When the (010) surface of HfZr2FeCu2Al3 (space group Amm2) (ending in Zr over Cu) is calculated with r²SCAN, the site-projected magnetic moment of the outermost Fe atoms is 1.08 μ_B.